DFT (PBEsol) run on 1.15 µm layer of doped (1 × 10¹⁵/cm³) Al3InAs4 finished: formation enthalpy from the binaries = 8.6 meV per atom
DFT (PBEsol) run on Ga3InAs4 strained by +1.6% finished: formation enthalpy from the binaries = 17.3 meV per atom
DFT (PBEsol) run on 6-µm-thick 4H-BP layer with a doping concentration of 2 × 10¹⁵ cm⁻³ finished: formation enthalpy from the binaries = 2.0 meV per atom
DFT (PBEsol) run on 20 µm, 2×10¹⁵ cm⁻³ doped 3C-SiC drift region finished: formation enthalpy from the binaries = 0.0 meV per atom